Cd2ZnSeTe2 (space group Imm2, No. 44), +3% biaxial strain in the (100) plane / GLLB-SC / harmonic average of the effective mass of holes over crystal directions 0.169 m_0
LiScSe2 (space group Imma, No. 74) / r2SCAN / harmonic average of the effective mass of holes over crystal directions 0.402 m_0
K2Te3 (space group Pnma, No. 62) / PBE+D3(BJ) / harmonic average of the effective mass of holes over crystal directions 1.262 m_0
MoSeTe (space group P-6m2, No. 187) / LDA / harmonic average of the effective mass of holes over crystal directions 0.723 m_0 / Hill shear modulus 38.77 GPa / isotropic Young's modulus in the Voigt–Reuss–Hill (VRH) scheme 92.61 GPa / elastic modulus C11 168.4 GPa / elastic modulus C12 39.17 GPa
Zr3Si3N8 (space group R3, No. 146) / TPSS / harmonic average of the effective mass of holes over crystal directions 1.498 m_0
M'-YTaO4, +3% biaxial strain in the (100) plane / PBEsol / harmonic average of the effective mass of holes over crystal directions 1.892 m_0 / total energy per atom referenced to zero strain 16.38 meV per atom / mean biaxial stress (tension positive) 6.913 GPa
CaAu2O4 (space group I41/a, No. 88) / PW91 (remark: doubtful) / harmonic average of the effective mass of holes over crystal directions 3.836 m_0
ZnSnO2 (space group P4mm, No. 99) / PBE+D3(BJ) (remark: doubtful) / harmonic average of the effective mass of holes over crystal directions 1.086 m_0
antifluorite Na2Se, +2% biaxial strain in the (110) plane / PBEsol (remark: doubtful) / harmonic average of the effective mass of holes over crystal directions 0.741 m_0
CdHgZnTe3 (space group Imm2, No. 44) / AM05 / harmonic average of the effective mass of holes over crystal directions 0.100 m_0
Bi2SSeTe (space group R3m, No. 160) / r2SCAN+D4 / harmonic average of the effective mass of holes over crystal directions 0.542 m_0
AlBAs2 (space group I212121, No. 24), -2% uniaxial strain along [001] / PBEsol / harmonic average of the effective mass of holes over crystal directions 0.255 m_0 / total energy per atom referenced to zero strain 2.192 meV per atom / uniaxial stress (tension positive) -1.914 GPa